Computed values

- monoclinic PtCo2NiIrAl5 (space group Cm): GGA-PBEsol average distance between Ni and its 8 nearest neighbours 2.493 Å, average distance between Ir and its 8 nearest neighbours 2.553 Å
- Mg$_4$Ni$_2$PdCu (space group C2/m): r²SCAN average distance between Ni and its 8 nearest neighbours 2.668 Å
- Ni$_2$AuAgSn$_4$ (space group C2/m): r²SCAN average distance between Ni and its 8 nearest neighbours 2.635 Å
- Fe$_{10}$CoNi (space group P$\bar{1}$): r²SCAN average distance between Ni and its 8 nearest neighbours 2.467 Å